Simulation summary

Task: estimate the r²SCAN result for monoclinic Ag₄C₄N₄Te₃S [Pm] (biaxially strained by +4.5% in the (001) plane, cell otherwise fixed).
Answer: calculated electronic band gap 1.95 eV

Q: What does HSE give for tetragonal Li₂CuPS₄ [I-42m]?
A: The calculated electronic band gap is 2.96 eV.

Q: What does HSE give for HfPtGe [Pnma] (on the lattice of WPtGe)?
A: The calculated electronic band gap is 0.00 eV.

Q: What does GFN1-xTB (tight binding) give for hexagonal TiO (titanium(II) oxide) [P-62m] (biaxially strained by +1.5% in the (0001) plane, cell otherwise fixed)?
A: The calculated electronic band gap is 0.00 eV.

Q: What does HSE give for trigonal VTi₂Si₃C₆ [P3m1] (at a pressure of 8 GPa)?
A: The calculated electronic band gap is 0.00 eV.

Q: What does DD-r²SCANH give for monoclinic In₂Si₂S₅O [Cm] (lattice parameters set to Al₂Si₂S₅O values)?
A: The calculated electronic band gap is 2.47 eV.

Q: What does HSE give for tetragonal MgMnSe₂ [P-4m2] (under biaxial strain of +2% in the (001) plane)?
A: The calculated electronic band gap is 2.47 eV.

Q: What does EV93 give for orthorhombic V₃B₄ [Immm] (ε_[001] = -3%, uniaxial)?
A: The calculated electronic band gap is 0.00 eV.

Task: estimate the HSE06+D3(BJ) result for orthorhombic CuOCl [Pna2₁].
Answer: calculated electronic band gap 0.38 eV

Task: estimate the GGA-PBEsol result for K3Li2Nb5O15 [P4/mbm] (+3% biaxial strain in the (110) plane).
Answer: calculated electronic band gap 1.62 eV
As measured, unstrained K3Li2Nb5O15 (P4bm) has a band gap of 3.2 eV (298 K).

Q: What does PBE0 give for WSnO4 [Pnna] (+3.6% shear strain between [010] and [001])?
A: The calculated electronic band gap is 2.83 eV.
In experiments on unstrained WSnO4 (α (orthorhombic), Pnna), the band gap is 1.7 eV (indirect, approximate).

Task: estimate the TASK result for orthorhombic Pd₂Pt₆In [Imm2].
Answer: calculated electronic band gap 0.00 eV